First-principles data

Compound	Symmetry	System	Functional	Strain component in the direction normal to (0001) [%]
TiCrC2	R-3m	+0.5% equibiaxial strain in (0001)	PBEsol	-0.312